## BaMo2P2 (I4/mmm)
PBE results
calculated band gap: 0.00 eV

## CuBe3Al2(01-12) surface (R-3m)
RPBE results
Ead of Cl using RPBE: -1.24 eV
RPBE Ead(OH): -1.29 eV
ΔE(*Cl) − ΔE(*OH) (GGA-RPBE): 0.05 eV

## CsAlSiO4 (F-43m)
r2SCAN results
crystal density: 3.57 g/cc
energy above the convex hull of competing phases: 48 meV per atom
crystal binding energy relative to isolated atoms: 5.88 eV per atom

## La2Co2Ga (C2/c)
r2SCAN results
calculated band gap: 0.00 eV

## HfO2: polar orthorhombic HfO2 with 1 C and 1 Zr added, and 1 Hf and 2 O removed, in charge state +2, structure f53c7b
PBEsol results
energy relative to the starting structure: 0.24 eV

## monoclinic Li3InCl6(010) surface
r2SCAN+rVV10 results
surface energy γ: 0.18 J/m²

## BaPdAl(10-12) surface (P6_3/mmc)
r2SCAN results
work function φ: 2.86 eV

## Tl3SbS4 (I-43m)
HSE06 results
calculated direct gap Eg^dir: 2.01 eV

## InTiSBr5 (P-1)
r2SCAN+rVV10 results
volume per atom: 28.6 Å^3/atom

## KAg3S2 (C2/m)
r2SCAN results
crystal density: 5.30 g/cc
energy above the convex hull of competing phases: 21 meV per atom
crystal binding energy relative to isolated atoms: 3.05 eV per atom

## Na2ZnGeO4 (Pc)
r2SCAN results
magnetic moment per atom: 0.00 μ_B/atom

## Mg2ScAlO5 (P6_3/mmc)
r2SCAN results
volume per atom: 11.0 Å^3/atom

## InF3 (R-3c)
HSE06 results
calculated direct gap Eg^dir: 6.51 eV
lab value: band gap = 8.2 eV

## OV⁰ in 3C-SiC at (+1.5, −0.5, 0)% strain
ΔSCF r2SCAN with transition dipole from the orbitals results
radiative recombination lifetime: 31.9 ns

## Ge5O6F8 (C2/m)
r2SCAN+rVV10 results
crystal density: 5.24 g/cc
energy above the convex hull of competing phases: 22 meV per atom
crystal binding energy relative to isolated atoms: 4.57 eV per atom

## Li2TiCl6(021) surface (C2/m)
r2SCAN+rVV10 results
surface energy γ: 0.22 J/m²

## CsCl-type OsSi
PBE results
E_f: -0.33 eV per atom
lab value: OsSi (P213): formation enthalpy = -65.2 kJ/mol, or -0.338 eV/atom (298 K)

## ThSi2-type YbSi2(103) surface
r2SCAN+rVV10 results
work function φ: 4.54 eV

## ruthenium (0001) with an overlayer of platinum (strain −1.5%, temperature 50 °C, pressure 100 Pa)
PBE results
remark: counted from water less hydrogen
energy of O(ads): 1.93 eV

## CaI2 (P-3m1)
rev-vdW-DF2 results
E_f: -1.67 eV per atom
lab value: formation enthalpy = -535 kJ/mol (298 K)

## RbAuTe (P6_3/mmc)
PBE results
magnetic moment per atom: 0.00 μ_B/atom

## Si: silicon with 1 F, 1 Sb and 1 Si added, structure 95624b
r2SCAN results
energy relative to the starting structure: -1.70 eV

## Zr3Nb2Ga3B (P63/mcm), (21-30) surface
r2SCAN results
work function φ: 4.49 eV

## BaRu2Sb2(001) surface (I4/mmm), another cut
r2SCAN+rVV10 results
surface energy γ: 0.90 J/m²

## BeCN2 (P2_1/c)
HSE06 results
calculated band gap: 2.74 eV

## CdZnSiS4 (I-4)
PBEsol results
calculated band gap: 2.52 eV

## LaCuSb2 (P4/nmm)
r2SCAN results
volume per atom: 25.1 Å^3/atom

## GeO(100) surface (Pnma), against: water
band alignment (HSE06, as a correction to r2SCAN+rVV10) results
HSE06 driving force for photocatalytic H₂ evolution at pH 7: 0.78 eV
HSE06 driving force for water oxidation at pH 7: -0.08 eV
lower of the HSE06 driving forces for hydrogen and oxygen evolution at pH 7: -0.08 eV

## D023 HfAl3
r2SCAN results
volume per atom: 16.9 Å^3/atom

## crystal of ZnO with lithium doping of 10^16.5 per cm³, thermally annealed at 750 °C following 800 °C growth at anion share 1 under hydrogen at 10^−1 bar
r2SCAN results
remark: hydrogen from H2 or its compound with the anion, whichever gives it the lower chemical potential
EF (T = 300 K): 0.233 eV
acceptor ionization energy: 0.234 eV
chemical potential excess over saturation: -1.44 eV

## TaWSi4 (C2/m)
r2SCAN results
crystal density: 9.48 g/cc
energy above the convex hull of competing phases: 38 meV per atom
crystal binding energy relative to isolated atoms: 6.11 eV per atom
DOS at the Fermi level: 0.23 per eV per atom

## melilite-type Sr2MgGe2O7
r2SCAN results
E_f: -2.61 eV per atom